At the PBEsol level, GaN: GaN with 2 Mg added, and 2 Ga and 1 N removed, in charge state −1, structure f58fdd shows an energy referenced to the starting point of -0.59 eV.

At the PBEsol level, Si: silicon with 1 Li and 1 H added, and 1 Si removed, in charge state −2, structure e72966 shows an energy referenced to the starting point of -0.14 eV.

At the r2SCAN level, SiC: 4H-SiC with 2 N and 1 H added, and 3 C removed, in charge state +1, structure 2debac shows an energy referenced to the starting point of -0.72 eV.

At the PBEsol level, HfO2: polar orthorhombic HfO2 with 1 Sr and 2 H added, and 1 Hf and 1 O removed, in charge state +1, structure 4bd2af shows an energy referenced to the starting point of -0.35 eV.

At the PBEsol level, SiO2: α-quartz with 1 N and 3 H added, in charge state +1, structure 706ee5 shows an energy referenced to the starting point of -5.40 eV.

According to PBEsol, MoS2: monolayer MoS2 with 1 Cl and 1 H added, and 1 S removed, structure e532cb has an energy referenced to the starting point of -0.36 eV.

At the PBEsol level, AlN: AlN with 1 C added, and 1 Al and 2 N removed, in charge state +1, structure 67b14a shows an energy referenced to the starting point of -3.91 eV.

At the r2SCAN level, Al2O3: the α-Al2O3(0001) surface with 1 C, 1 F, 1 O and 1 H added, structure 484248 shows an energy referenced to the starting point of -8.62 eV.

At the PBEsol level, TiN: the TiN(001) surface with 3 Al added and 1 N removed, structure 176cf2 shows an energy referenced to the starting point of 2.58 eV.

According to PBEsol, ZrO2: monoclinic ZrO2 with 1 Nb added, and 2 O and 1 Zr removed, in charge state +2, structure 1e4bac has an energy referenced to the starting point of -0.32 eV.